First-principles data

Zr4RuCu (space group P4/mmm)
functional: GGA-PBEsol
remark: without LO-TO splitting
highest-frequency Γ mode without LO–TO splitting: 239 cm^-1

LaMn2Si2 (space group I4/mmm)
functional: CHGNet 0.3.0 (machine-learned potential)
remark: without LO-TO splitting
highest-frequency Γ mode without LO–TO splitting: 270 cm^-1

InAsO4 (space group I4_1/a)
functional: SevenNet-l3i5 (machine-learned potential)
remark: without LO-TO splitting
highest-frequency Γ mode without LO–TO splitting: 758 cm^-1

AuZn2Ge (space group P63/mmc)
functional: SevenNet-l3i5 (machine-learned potential)
remark: without LO-TO splitting
highest-frequency Γ mode without LO–TO splitting: 163 cm^-1